Simulation summary

We ran DFT-r2SCAN on a Ga dangling bond with three As back-bonds plus an added F atom near the interface between HfO2 and GaAs(110) (0.9 Å into the GaAs from interface 2, lower (110) face of GaAs against HfO2) (remark: one site in one model; the site was built around H, so may be tight; a lower structure may be missing; the passivant also bonds to other atoms; not checked against measurements) and found that its binding energy (positive if bound) relative to interstitial F 6.7 Å into the GaAs (Fermi level at the VBM of GaAs) is 2.09 eV, its binding energy (positive if bound) relative to interstitial F 6.7 Å into the GaAs (Fermi level at mid-gap of GaAs) is 2.09 eV and its binding energy (positive if bound) relative to interstitial F 6.7 Å into the GaAs (Fermi level at the CBM of GaAs) is 2.05 eV.